At the r²SCAN+U level, Fe<sub>2</sub>K<sub>6</sub>O<sub>5</sub> (Cm) shows an electron band mass of 0.72 m_0.